First-principles data

Nb3Te2 (I4/mmm, no. 139) by r2SCAN+D3(BJ) -> lattice parameter a 3.493 Å, length of lattice vector c 18.22 Å
SnGa2Au2 (P63/mmc, no. 194), (0001) face, 19.1 Å film by DFT-PBEsol (remark: doubtful) -> density of states within about 0.2 eV of the Fermi energy 0.350 states/eV per atom
IrV2WO8 (Imm2, no. 44), (010) face, 9.9 Å film by DFT-PBEsol -> magnetic moment 0.19 μ_B/atom
YRuO4 (P21/c) by DFT-r2SCAN -> shortest interatomic contact 1.878 Å
Bi2Mg2NaRb (P4mm, no. 99), Li substituting for Mg, 1 in 8 by PET-OMat-S (machine-learned potential) -> substitution energy E_sub 0.04 eV
Sc6Ge2PS3 (P-1) by r2SCAN+rVV10 -> density of states within about 0.4 eV of the Fermi energy 0.230 states/eV per atom
AlGa2NP2 (Cm, no. 8) by DFT-r2SCAN -> lattice parameter a 12.31 Å, b lattice parameter 3.625 Å, length of lattice vector c 10.24 Å
BeO (P42/mnm, no. 136) by B3LYP -> computed largest eigenvalue gap in the neighborhood of the Fermi level 9.591 eV, computed E_gap (HOMO-LUMO) 9.591 eV [measured: BeO (P63mc): band gap 10.4 eV]
MnFeNi2 (R3m), (11-20) surface, 6.1 Å film by DFT-r2SCAN (remark: doubtful) -> surface formation energy 2.03 J m⁻²
Pt4BaSi4 (I4/m, no. 87) by DFT-r2SCAN -> mean atomic volume 18.5 Å^3/atom
GaZnCu6 (P-6m2, no. 187), Au substituting for Cu (site 1 of 2), 1 in 18 by DFT-HSE06 -> density of states within about 0.4 eV of the Fermi energy 0.235 states/eV per atom
Zn4Hg3Te7 (P1, no. 1), Cd substituting for Hg (site 1 of 3), 1 in 6 by SevenNet-0 (machine-learned potential) -> substitution energy E_sub -0.59 eV
Al3GaLa (I4mm, no. 107), neutral Al-site vacancy (4-fold site), 45-atom cell, from the pure elements by DFT-PBEsol -> E_form 0.77 eV
NiAs-type AlAs, S substituting for As, 5.56% S by N12 (remark: doubtful) -> density of states within about 0.4 eV of the Fermi energy 0.146 states/eV per atom
SnInZr (Cmcm, no. 63), (001) face, 10.4 Å film by HSEsol -> computed E_gap 0.00 eV
Ti6VCrMn8 (I4/mmm) by PET-OMat-S (machine-learned potential) -> modulus of rigidity (Hill average) 69.10 GPa, Young's modulus (Voigt–Reuss–Hill average) 181.0 GPa, frequency of the highest optical mode at Γ in the computed cell 322.3 cm^-1, ΔE_mix vs. P4/mmm Ti3VMn4 and P4/mmm Ti3CrMn4 -2.769 meV per atom, Poisson's ratio from the Hill-averaged bulk and shear moduli 0.309, polycrystalline longitudinal elastic wave velocity vl 6.106 km s⁻¹